DFT results

When gaseous PdCl2(cod) (name: dichloro(1,5-cyclooctadiene)palladium) is calculated with ωB97X-D3(BJ), the distance from the palladium centre to a ligand chlorine atom is 2.268 angstrom, the shortest center-to-ligand Pd-C distance is 2.196 angstrom, the longest Pd(center)–C(ligand) distance is 2.217 angstrom, the Cl–Pd–Cl angle is 92 degrees and the Cl-Pd-cod angle is 134 degrees.